trimanganese silicide (P6₃/mmc) / DFT-r2SCAN / uncompensated moment m_net per magnetic atom produced by 1% strain: 0.022 μ_B / piezomagnetic magnetisation at a strain of 1%: 15 mT / energy gain of the unstrained magnetic order over the lowest-energy collinear order: 101.1 meV per magnetic atom
MoMn7As6 (C2/m) / r2SCAN+rVV10 / net magnetic moment μ: 0.00 Bohr magnetons per atom
TiFeAl (Cmcm), (001) surface / DFT-PBEsol / surface energy: 2.09 J/m2
Bi₂PdHfO₆ (P2₁/c) / r2SCAN+rVV10 / heat of formation: -1.95 eV/atom